Compound	Case	measured	Functional	Lattice parameter along the a axis [Å]	D_calc [g/cc]	Mean nearest-neighbour distance [Å]	Shortest Ni nearest-neighbour distance [Å]	Longest center-to-vertex distance in the Ni coordination polyhedron [Å]	Lattice strain perpendicular to the (111) planes [%]
awaruite (Ni3Fe)	+1.5% biaxial strain in the (111) plane	unstrained Ni3Fe (L1_2, Pm-3m): a = 3.555 Å	DFT (r2SCAN)	3.540	8.686	2.484	2.484	2.522	-0.811